First-principles data

crystal	symmetry	case	theory	density of states N(E) averaged over approximately EF ± 0.4 eV [states/eV per atom]	strain-induced change in total energy [meV atom⁻¹]	average in-plane stress (σxx + σyy)/2 (tensile > 0) [GPa]
Ti₅Nb₂N₇	#12	(010) in-plane biaxial strain of +2.25%	PBE	0.464	16.85	11.67